First-principles data

At the WC level, Ga4Al2N3AsP2 in R3, rhombohedral (remark: doubtful: it includes the strain energy of another functional's geometry) shows a ΔH_mix relative to Ga4Al2N3P3 (R3) and Ga4Al2N3As3 (R3) of 1.917 meV/atom.